{"compound": "Σ3 (111)[11̄0] symmetric tilt CSL boundary in CsCl-type NiAl with Al substituted by Sn", "system": "solute on the Al site 1.8 Å away from the interface plane, boundary area of 0.57 nm² per solute atom", "method": "r2SCAN", "remark": "not checked against measurements", "segregation energy relative to a substitutional site in bulk NiAl (negative = favorable segregation) [eV]": -0.35}